crystal	space group	case	theory	remark	result
In2GaAlO6	P-6m2	on the lattice of Sc2GaAlO6	RPBE	doubtful	hole conductivity effective mass (directional harmonic mean) 1.731 m0
KNaAgI3	Pmm2	-	SCAN	doubtful	hole conductivity effective mass (directional harmonic mean) 1.196 m0
rutile tin(IV) oxide	#136	+3% [001] uniaxial strain	LDA	-	hole conductivity effective mass (directional harmonic mean) 1.373 m0; elastic strain energy 9.453 meV/atom; uniaxial stress (+ tensile, − compressive) 8.111 GPa
SrGeO3	R32	-	PBEsol	doubtful	hole conductivity effective mass (directional harmonic mean) 2.268 m0
CsPt2Te3	#166	-	BLYP	-	hole conductivity effective mass (directional harmonic mean) 0.655 m0
LiBiV2O7	C2	-	r2SCAN	-	hole conductivity effective mass (directional harmonic mean) 1.384 m0
HfZr3O8	#15	-	PBE	doubtful	hole conductivity effective mass (directional harmonic mean) 1.191 m0
Ni3TeO6	R3	+1% biaxial strain in the (0001) plane	PBEsol	doubtful: the gap is so narrow that the bands may be inverted	hole conductivity effective mass (directional harmonic mean) 2.501 m0
tetragonal bismuth(III) oxybromide	#129	-	LDA	-	hole conductivity effective mass (directional harmonic mean) 0.884 m0
Sc2SeTe2	-	free-standing 2D crystal, +1% in-plane uniaxial strain perpendicular to the shortest lattice vector	optB88-vdW	-	hole conductivity effective mass (directional harmonic mean) 0.192 m0; elastic strain energy 0.685 meV/atom; uniaxial stress (tension positive) 0.766 N/m
zinc tin trioxide	#155	constrained to the CdSnO3 lattice	PBE+D3	-	hole conductivity effective mass (directional harmonic mean) 2.435 m0
Na2AgCuO4	#38	-	PBE	-	hole conductivity effective mass (directional harmonic mean) 2.188 m0
defect chalcopyrite zinc gallium sulfide	#82	+0.5% [100] uniaxial strain	GLLB-SC	-	hole conductivity effective mass (directional harmonic mean) 0.507 m0
Al4SeS3	#156	-	PBEsol+D3(BJ)	-	hole conductivity effective mass (directional harmonic mean) 0.539 m0
Sc5In2N7	#12	(001) biaxial strain, ε = -1.5%	PW91	doubtful	hole conductivity effective mass (directional harmonic mean) 0.480 m0
Cd2Zn3SeTe4	R3m	-1.6% uniaxial strain along [1-100]	PBEsol	-	hole conductivity effective mass (directional harmonic mean) 0.215 m0; elastic strain energy 1.365 meV/atom; uniaxial stress (+ tensile, − compressive) -0.855 GPa